First-principles data

chrisstanleyite Ag₂Pd₃Se₄, share: 35 | HSE06 with 35% exact exchange | HSE06 band gap with 35% exact exchange 0.39 eV